First-principles data

Formula & Symmetry & Functional & Formation energy from the elements [eV per atom] \\
\hline
NiPtNbO$_{6}$ & P4$_{2}$nm & r2SCAN+U & -1.64 \\
Ba2CuWO6 & C2/m & r²SCAN & -2.48 \\
Hf2Zr6Pd3Ag & P4/mmm & r²SCAN & -0.40 \\
Ga$_{2}$O(PO$_{4}$) & P$\bar{1}$ & r²SCAN & -2.12 \\
K2Li2ThTe4 & C2/m & r2SCAN+rVV10 & -1.37 \\
Ti$_{2}$VMo$_{2}$ & R$\bar{3}$m & r²SCAN & -0.07 \\
VWCr3 & Cmcm & r²SCAN & 0.07 \\
BaIr2Ge2 & Fddd & r²SCAN & -0.66 \\
Ti$_{5}$Ta$_{2}$Nb$_{5}$ & C2/m & r²SCAN & 0.04 \\
orthorhombic RbK₂AuO₂ & Pnnm & r²SCAN & -1.15 \\
WMoSe$_{2}$S$_{2}$ & P3m1 & r2SCAN+rVV10 & -0.81 \\
CdReO$_{4}$F & C2/m & r²SCAN & -1.83 \\